First-principles data

DFT-PBEsol run on TaNi6Ga (P4/mmm), Ta-site Nb, 1 in 4 finished: substitution energy = 0.3 eV
DFT-PBEsol run on BaTaSe3 (P6_3/mmc), Ba-site Sr, 1 in 6 finished: substitution energy = 0.6 eV